HSE run on NaTbSe2 in R-3m, No. 166 finished: electronic permittivity = 5.40, refractive index = 2.32, birefringence = 0.275, reflectance below the gap = 0.159, electronic polarisability = 14.3 Å³ per formula unit
HSE run on Cu3TaTeS3 in R3m, No. 160 finished: electronic permittivity = 5.88, refractive index = 2.43, birefringence = 0.053, reflectance below the gap = 0.173, electronic polarisability = 26.1 Å³ per formula unit
r2SCAN+U and HSE06 run on Ca2Co2B2P4O16(OH)2·4H2O in P-1, No. 2 (remark: has imaginary modes) finished: electronic permittivity = 2.55, refractive index = 1.60, birefringence = 0.029, reflectance below the gap = 0.053, electronic polarisability = 33.4 Å³ per formula unit, highest polar longitudinal frequency = 3728 cm-1
r2SCAN and r2SCAN+rVV10 run on rock-salt SrTe in Fm-3m finished: electronic permittivity = 5.37, ionic permittivity = 4.80, refractive index = 2.32, birefringence = 0.000, reflectance below the gap = 0.158, electronic polarisability = 10.5 Å³ per formula unit [experiment: refractive index = 2.46 (at 535 nm)]
r²SCAN run on SrZrN2 in R-3m, No. 166 finished: electronic permittivity = 9.07, ionic permittivity = 169, refractive index = 3.01, birefringence = 0.210, reflectance below the gap = 0.251, electronic polarisability = 10.1 Å³ per formula unit
HSE run on Mg4Se3S in Pm-3m, No. 221 finished: electronic permittivity = 5.64, refractive index = 2.38, birefringence = 0.000, reflectance below the gap = 0.166, electronic polarisability = 23.0 Å³ per formula unit
HSE run on MgNiO2 in P4/mmm finished: electronic permittivity = 4.08, refractive index = 2.02, birefringence = 0.006, reflectance below the gap = 0.114, electronic polarisability = 4.44 Å³ per formula unit
r2SCAN and r2SCAN+rVV10 run on SrY2Te4 in P2/m, No. 10 finished: electronic permittivity = 6.78, ionic permittivity = 6.67, refractive index = 2.60, birefringence = 0.329, reflectance below the gap = 0.198, electronic polarisability = 40.0 Å³ per formula unit
HSE run on Sr2ZnP2 in Cmc21 finished: electronic permittivity = 7.85, refractive index = 2.80, birefringence = 0.067, reflectance below the gap = 0.225, electronic polarisability = 20.7 Å³ per formula unit
r²SCAN run on HP-bismuth trioxide finished: electronic permittivity = 6.38, ionic permittivity = 32.8, refractive index = 2.53, birefringence = 0.038, reflectance below the gap = 0.187, electronic polarisability = 12.3 Å³ per formula unit [experiment: Bi2O3 (P21/c): refractive index = 2.45 (at 589 nm)]
r2SCAN and HSE06 run on Cr2VS4 in C2/m, No. 12 finished: electronic permittivity = 8.89, ionic permittivity = 2.47, refractive index = 2.98, birefringence = 0.132, reflectance below the gap = 0.248, electronic polarisability = 20.3 Å³ per formula unit
HSE run on Ba4MnTaO8 in Cmmm finished: electronic permittivity = 4.14, refractive index = 2.04, birefringence = 0.060, reflectance below the gap = 0.116, electronic polarisability = 27.1 Å³ per formula unit
r2SCAN and r2SCAN+rVV10 run on Ge2SeS in P21/m, No. 11 finished: electronic permittivity = 11.8, ionic permittivity = 7.07, refractive index = 3.44, birefringence = 0.154, reflectance below the gap = 0.302, electronic polarisability = 16.7 Å³ per formula unit
PBEsol+U run on double perovskite Ca3OsO6 finished: electronic permittivity = 12.3, ionic permittivity = 13.6, refractive index = 3.51, birefringence = 1.588, reflectance below the gap = 0.309, electronic polarisability = 23.7 Å³ per formula unit
HSE run on MgCd4S5 in R3m, No. 160 finished: electronic permittivity = 4.84, refractive index = 2.20, birefringence = 0.009, reflectance below the gap = 0.141, electronic polarisability = 32.9 Å³ per formula unit
HSE run on In6IrO12 in R-3, No. 148 finished: electronic permittivity = 5.62, refractive index = 2.37, birefringence = 0.150, reflectance below the gap = 0.165, electronic polarisability = 33.7 Å³ per formula unit